pristine AlN(10-10), surface Al atom (bonded to H and 3 N; level with the adsorbate-free surface's top heavy atom) beside intact adsorbed SiHCl3, adsorbed at a surface density of 1.08 × 10¹⁴ per cm²
functional: r²SCAN+rVV10
remark: partly dissociated, with a bond stretched by over 18%; at best metastable, as a reacted form is lower
interatomic distance between bonded Al and H atoms: 1.72 Å
d_min(Al–N): 1.83 Å
longest Al–N bond length: 1.95 Å